{"formula": "p(2×2) asymmetric-dimer reconstruction of clean Ge(100)", "case": "N atom (in C2H6N; bonded to 2 C, and to Ge of the surface) of the adsorbed product of the step SiMe3(NMe2) → SiMe3* + NMe2*, surface concentration Γ = 0.78 nm⁻²", "xc": "HSE06 ΔSCF on r²SCAN+rVV10 geometries", "remark": "not checked against measurements; the product may have lower forms", "N 1s BE shift referenced to N attached to 2 C and one Si in TMSDMA vapor [eV]": -1.31}
{"formula": "monoclinic Al7 In1 N8", "sg": "Cm, No. 8", "case": "Co-for-Al substitution (CoAl), ordered alloy, 4b site with 4 N nearest neighbors at an average distance of 1.89 Å, chemical potentials set to those of the pure elements", "xc": "HSE06", "remark": "a hybrid suits this metal reservoir poorly; not checked against measurements", "formation energy (EF = Eg/2) [eV]": 3.66, "equilibrium charge state for a mid-gap Fermi level [e]": -1, "formation energy in the +1 charge state with the Fermi level at the valence band maximum [eV]": 3.44, "formation energy in the 0 charge state with the Fermi level at the valence band maximum [eV]": 3.87, "formation energy in the -1 charge state with the Fermi level at the valence band maximum [eV]": 5.94}
{"formula": "4H-SiC(0001):H (one H on every first-layer Si)", "case": "reacted N2O (split into N2 (with no bond to the surface) and OH (with H from the slab, on Si)), surface concentration Γ = 1.02 nm⁻²", "xc": "r²SCAN on r²SCAN+rVV10 geometries", "remark": "other products may be lower", "adsorbate-induced VL shift vs. the surface before adsorption [eV]": -0.22}
{"formula": "single gas-phase pair of neutral Sc and Re atoms", "case": "lowest state found, head-on (180° c.m. scattering), c.m. energies", "xc": "scalar-relativistic CCSD(T)", "remark": "not checked against measurements", "minimum internuclear distance at a collision energy of 300 eV [Å]": 0.840, "minimum internuclear distance at a collision energy of 1000 eV [Å]": 0.620, "minimum internuclear distance at a collision energy of 3000 eV [Å]": 0.4424}
{"formula": "HfSiO4", "sg": "I41/amd", "case": "F on O's site next to a vacancy of O, in its lowest form at each charge", "xc": "DD-r²SCAN", "remark": "not checked against measurements", "minimum principal component of the elastic dipole tensor, charge state +1, Fermi level at the valence band maximum (positive for expansion) [eV]": -9.2, "elastic dipole P_mid (intermediate eigenvalue, positive for outward expansion of the crystal), charge +1, EF = VBM [eV]": -3.8, "largest principal elastic dipole component, q = +1, Fermi level referenced to and set at the VBM (positive sign for lattice dilation) [eV]": -0.4}
{"formula": "clean (111) surface of platinum", "case": "reaction Hf(NMe2)4 → C8H23HfN4* + H* (by C-H scission; Hf(NMe2)4 = tetrakis(dimethylamido)hafnium), 10 Pa gas pressure, 1.07 nm² cell", "xc": "transition-state theory on optB88-vdW//r²SCAN+rVV10", "remark": "r2SCAN+rVV10 missed its lab check on sticking probabilities; assumes that the H is carried off; its electronic state is in doubt", "log10 of the net rate per site in s⁻¹ at 150 °C, for this reaction in the absence of competing ones": 4.1, "log10 of the net rate per site in s⁻¹ at 250 °C, for this reaction in the absence of competing ones": 4.1, "log10 of the net rate per site in s⁻¹ at 350 °C, for this reaction in the absence of competing ones": 4.0, "log10 of the net rate per site in s⁻¹ at 450 °C, for this reaction in the absence of competing ones": 4.0}
{"formula": "baddeleyite-type hafnium oxide", "case": "Ni in an interstitial position (Ni_i), charge -1, spin 1/2, about C1 symmetry, nucleus: Hf with 7 O at 2.06 to 2.32 Å and 1 Ni at 2.56 Å, 2.56 Å from the atom with the most spin", "xc": "HSE06", "remark": "hardly checked against measurements for such a metal; this charge is never the stable one; the orbital term is left out, and may be large; the isotropic part lacks core polarization", "¹⁷⁷Hf Fermi contact hyperfine interaction [MHz]": 15.6, "¹⁷⁷Hf dipolar HFC A_dip (A∥ = A_iso + 2A_dip) [MHz]": 3.72}
{"formula": "Ru atom dissolved interstitially in amorphous Ta3N5", "case": "averaged over cells with only the lowest-energy site of each counted", "xc": "PBEsol on r²SCAN geometries", "remark": "not checked against measurements; a learned potential made the glass; charge or spin leaves the guest in some cells", "(2+/1+) CTL above the VBM [eV]": 1.00, "(1+/0) CTL above the VBM [eV]": 1.12}
{"formula": "*BHOH → *BOH + *H over Mo(110)", "xc": "harmonic transition-state theory on RPBE//rev-vdW-DF2", "log₁₀ of the forward rate constant kf (s⁻¹) at 200 °C": 12.4, "log₁₀ of the forward rate constant kf (s⁻¹) at 300 °C": 12.5, "log₁₀ of the forward rate constant kf (s⁻¹) at 400 °C": 12.7, "log10(k_rev/s⁻¹) at 300 °C, per site at unit coverages": 10.3}
{"formula": "interface-adjacent O vacancy for o-Hf0.5Zr0.5O2(100) on a-SiO2", "case": "0.3 Å into the orthorhombic Hf0.5Zr0.5O2 from interface 1, total charge +1, reaction: H in the O vacancy → the vacancy + H on a nearby anion", "xc": "HSE06 + transition-state theory with a kT/h prefactor", "remark": "one path at one site in one model; not checked against measurements", "log10 of the forward rate constant (s⁻¹) from the ZPE-corrected barrier at 125 °C": -2.2, "log10 of the forward rate constant (s⁻¹) from the ZPE-corrected barrier at 400 °C": 4.2, "log10(k_rev/s⁻¹) with zero-point energy correction at 125 °C": 4.8, "log10(k_rev/s⁻¹) with zero-point energy correction at 400 °C": 8.4}
{"formula": "gas-phase electron-impact dissociative ionization MgF(OH) + e⁻ → OH⁺ + MgF + 2e⁻", "xc": "PBE0-D3(BJ)//ωB97X-D3(BJ)", "remark": "not checked against measurements", "thermochemical threshold at 0 K [eV]": 17.33}
{"formula": "A-lanthanum oxide", "case": "H–H complex (H_i–H_i), charge -1, spin 1/2, about C2 symmetry, nucleus: O with 4 La at 2.35 to 2.47 Å and 1 H at 2.46 Å, 2.46 Å from the atom with the most spin, mean of 2 alike", "xc": "HSE06", "remark": "this charge is never the stable one", "oxygen-17 hyperfine interaction tensor eigenvalue closest to zero [MHz]": -2.62, "intermediate-magnitude principal value of the ¹⁷O hyperfine tensor [MHz]": -2.73, "¹⁷O A-tensor eigenvalue of largest magnitude [MHz]": -32.2, "core-polarization contribution to the ¹⁷O isotropic hyperfine coupling constant [MHz]": 8.43}
{"formula": "single gas-phase pair of neutral Sr and Pd atoms", "case": "zero of energy at infinitely separated atoms, lowest electronic state obtained", "xc": "scalar-relativistic Hartree-Fock", "remark": "not checked against measurements", "interatomic potential energy U(r) at r = 1.3 Å [eV]": 49.03, "interatomic potential energy U(r) at r = 1.4 Å [eV]": 31.33, "interatomic potential energy U(r) at r = 1.5 Å [eV]": 19.92, "interatomic potential energy U(r) at r = 1.6 Å [eV]": 12.57, "interatomic potential energy U(r) at r = 1.8 Å [eV]": 4.865, "interatomic potential energy U(r) at r = 2 Å [eV]": 1.724}
{"formula": "p(2×2) asymmetric-dimer reconstruction of clean Si(100)", "case": "N atom (bonded to 2 C and Si, and to Si of the surface) of intact adsorbed SiH3(NEt2), surface concentration Γ = 0.85 nm⁻²", "xc": "HSE06 ΔSCF on r²SCAN+rVV10 geometries", "remark": "not checked against measurements; at best metastable, as a reacted form is lower", "core-level N 1s binding-energy shift (relative to N bonded to 2 C and Si in gaseous SiH3(NEt2)) [eV]": 0.97}
{"formula": "coincidence interface of Cu(111) with Ti(0001)", "case": "CSL-type match of 4:3 surface cells, in-plane rotation 30°, Ti strain -0.6% and -0.6%", "xc": "r2SCAN", "remark": "this method missed its lab check; an idealized interface", "interfacial adhesion energy [J m-2]": 3.37}
{"formula": "cubic W (tungsten)", "sg": "Im-3m, No. 229", "case": "He bound to a monovacancy, He atmosphere, P = 1 bar, vacancy fraction at its equilibrium value, no compounds assumed to form", "xc": "r²SCAN+rVV10 on rescaled r²SCAN geometries", "remark": "not checked against measurements", "log10 of the helium solubility (atoms per host atom) at 100 °C": -78.6, "log10 of the helium solubility (atoms per host atom) at 400 °C": -46.3, "log10 of the helium solubility (atoms per host atom) at 800 °C": -31.4}
{"formula": "wurtzite GaN", "sg": "P63mc", "case": "F on N's site, with the pure elements as reservoirs", "xc": "rev-vdW-DF2 with HSE06 band edges", "remark": "not checked against measurements", "formation energy (EF = Eg/2) [eV]": -1.40, "equilibrium charge state for a mid-gap Fermi level [e]": 2}
{"formula": "aqueous conversion of [CeCl(H2O)7]³⁺ (square antiprismatic, singlet) to [CeCl(H2O)8]³⁺ (capped square antiprismatic, singlet)", "case": "mass-balanced with liquid-phase water", "xc": "ωB97M-V/SMD//B3LYP-D4 with 12 explicit outer waters and a learned potential's vibrations", "remark": "not checked against measurements; unsure by about 10 kJ/mol", "ΔG⦵ at 25 °C [kJ/mol]": 0.0}
{"formula": "pseudomorphic cobalt on zinc (0001)", "xc": "RPBE", "remark": "the same calculation in r2SCAN+rVV10 missed its lab check on wetting", "incremental formation energy per atom of layer 1 vs. unstrained bulk metal (negative values indicate wetting) [eV]": 0.90, "differential formation energy per atom of monolayer 2 (reference: unstrained bulk metal) [eV]": -0.08, "differential formation energy per atom of monolayer 3 (reference: unstrained bulk metal) [eV]": 0.15, "Δγ for the first monolayer, bulk-metal reference [J m-2]": 2.31, "per-atom atomization energy of the first adsorbed monolayer, to free atoms and the bare substrate [eV]": 3.46, "overlayer-to-subsurface energy difference per atom, E_sub − E_surf, for the first ML capped by one substrate layer [eV]": -0.64}
{"formula": "Ta(NH3)Cl4(ads) → Ta(NH2)Cl4(ads) + H(ads) on ε-TaN(10-11) (N termination)", "xc": "optB88-vdW//rev-vdW-DF2", "remark": "the same calculation in rev-vdW-DF2 missed its lab check", "transition-state energy relative to the adsorbed reactant [eV]": 1.14}
{"formula": "orthorhombic Co1 P1 Zr1", "sg": "Pnma, No. 62", "case": "r²SCAN meta-GGA geometry, axes labelled c, a, b from longest to shortest", "xc": "r²SCAN + spin-orbit coupling", "average carrier speed at the Fermi level [×10⁵ m/s]": 2.45}
{"formula": "the Σ41 (540)[001] symmetric tilt grain boundary in CsCl-type RhAl", "xc": "PBEsol", "remark": "not checked against measurements; a lower structure may exist", "ideal work of separation [J m-2]": 3.10}
{"formula": "non-crystalline InGaZnO4", "case": "O atom (bonded to 2 In and 2 Zn; 2.95 Å from the defect) at interstitial H (charge +1; as a hydroxyl; nearest metals Ga at 2.4 Å, Zn at 2.5 Å, Zn at 2.7 Å, Zn at 2.8 Å and Ga at 3.0 Å)", "xc": "LAK on r²SCAN geometries", "remark": "such values missed their lab check; a learned potential made the glass", "¹⁷O C_Q [MHz]": 3.04}
{"formula": "zinc-blende indium phosphide", "sg": "F-43m, No. 216", "case": "Be-for-In substitution (BeIn), charge -1, defect conc. 1E20 cm-3, w/o free-carrier scattering", "xc": "PBEsol (partly with r²SCAN force constants) + T-matrix and Boltzmann transport", "remark": "the same calculation in r2SCAN missed its lab check on dopants that give free carriers; the defect's scattering is probably a little low", "mean phonon-defect scattering rate at 0.5 THz (force-constant perturbation only) [ns⁻¹]": 0.015, "mean phonon-defect scattering rate at 1 THz (force-constant perturbation only) [ns⁻¹]": 0.49, "mean phonon-defect scattering rate at 1.5 THz (force-constant perturbation only) [ns⁻¹]": 6.6, "mean phonon-defect scattering rate at 2 THz (force-constant perturbation only) [ns⁻¹]": 49, "mean phonon-defect scattering rate at 3 THz (force-constant perturbation only) [ns⁻¹]": 16}